{"compound": "N penetration into stepped Ru(10-15)", "system": "1.0 × 10¹⁴ N atoms/cm², migration from the most favorable site no deeper than 2.15 Å to the most favorable one 2.15–4.3 Å deep", "method": "r2SCAN+rVV10 on rescaled rev-vdW-DF2 geometries", "remark": "not checked against measurements; not the effective barrier, as the route passes a lower minimum that would trap the atom", "saddle-point energy relative to the initial site, ZPE not included [eV]": 2.54}
{"compound": "gallium monophosphide", "system": "Si_Ga-O_P associate, charge +1, spin 1/2, about Cs symmetry, nucleus: Ga with 3 P at 2.33 to 2.36 Å, with the most spin, mean of 2 alike", "method": "DD-PBE0 on HSE06 geometries", "remark": "this charge is never the stable one", "Voronoi atomic spin population ρ [electrons]": 0.227}
{"compound": "hafnium(IV) silicate", "space_group": "#141", "system": "V_O-P_Si associate, charge 0, spin 1/2, about Cs symmetry, nucleus: O with 1 P at 1.64 Å and 2 Hf at 2.14 to 2.24 Å, 4.3 Å from the atom with the most spin, mean of 2 alike", "method": "HSE", "remark": "this charge is never the stable one", "integrated p spin density inside the atomic PAW sphere [electrons]": 0.019}
{"compound": "4H-carborundum", "space_group": "#186", "system": "S_C, 4H polytype, charge +1, spin 1/2, on the hexagonal site of C, about Cs symmetry, nucleus: Si with 3 C at 1.84 Å and 1 S at 2.31 Å, with the most spin", "method": "r2SCAN on HSE06 geometries", "Voronoi atomic spin population ρ [electrons]": 0.240}
{"compound": "amorphous In-Ga-Zn oxide (In:Ga:Zn = 10:1:1)", "system": "In atom (bonded to 5 O; 3.97 Å from the defect) at an O vacancy holding two H (charge +2; as one H on metal and a hydroxyl; the missing O was bonded to 2 In and 1 Ga; nearest metals Ga at 1.8 Å, In at 2.0 Å, In at 2.3 Å, In at 3.2 Å and In at 3.5 Å)", "method": "r²SCAN", "remark": "not checked against measurements; a learned potential made the glass; without the cell's charged background, about 0.2 eV higher per unit of positive charge; with the core hole its sign may differ", "initial-state In 1s core-level shift (CLS) from the mean In binding energy in the defect-free film [eV]": 0.14, "change in the atom's initial-state In 1s binding energy on introducing the defect [eV]": 0.09}
{"compound": "elemental silicon", "system": "Cr_i-Sn_Si associate, charge +1, spin 5/2, about C2v symmetry, nucleus: Cr with 9 Si at 2.48 to 2.78 Å and 1 Sn at 2.84 Å, part of the defect and with the most spin", "method": "PBEsol on HSE06 geometries", "remark": "not checked against measurements", "CQ(⁵³Cr) [MHz]": 0.57}
{"compound": "hydroxylated (101) face of α-cristobalite SiO2 with 4.9 OH nm⁻² present as single silanols", "system": "band of the O-C stretch of CH3 bonded to O (the higher in wavenumber of 2 such; one mode per cell) at the reacting site after the step O-Hf(OMe)3* → O-HfH(OMe)2* + H2C=O (earlier: Hf(OMe)4 monomer binds at O-H and loses OMe as MeOH), 1.6 nm² surface cell", "method": "rev-vdW-DF2", "remark": "not checked against measurements; the product may have lower forms", "out-of-plane IR intensity per cell [km/mol]": 0.1}
{"compound": "hydroxylated monoclinic HfO2(-111), with 2.3 terminal OH, 2.3 bridging OH and 2.3 H2O per nm²", "system": "one impact of a neutral 25 eV Ar atom, normal incidence aimed 1.16 Å from H and 1.18 Å from O, these being 0.2 Å above and 0.3 Å below the top respectively, slab at 0 K, at F_max on the projectile", "method": "PBEsol on r2SCAN geometries", "remark": "not checked against measurements; one trajectory, not a mean", "potential energy with respect to the substrate at rest and the projectile at infinite separation [eV]": 15.39}